Calculated properties

DD-PBE0 on HSE06 geometries run on MgO (magnesia) (space group Fm-3m, no. 225), Co_Mg defect, charge +2, spin 1/2, about D3d symmetry, nucleus: Mg with 6 O at 2.07 to 2.13 Å, 2.99 Å from the atom with the most spin, mean of 12 alike (remark: the isotropic part lacks core polarization) finished: isotropic part of the ²⁵Mg hyperfine tensor = -0.69 MHz, axial component b of the ²⁵Mg hyperfine tensor (A_∥ = A_iso + 2b) = -0.25 MHz